crystal  space group  theory  theoretical bandgap [eV]
NiCr2TiO6  R3  r²SCAN+U  2.59